First-principles data

At the PET-OMat-S (machine-learned potential) level, SnAuAg (space group F-43m, No. 216) shows a mean atomic volume of 23.2 A^3/atom. According to PBEsol, SnGe6Se3S2Te2 (space group Imm2) (at 2 GPa) has a mean atomic volume of 22.3 A^3/atom.